Compound  Space group  Method  Harmonic average of the effective mass of holes over crystal directions [mₑ]
Ga2B3P5  Imm2  SCAN  0.351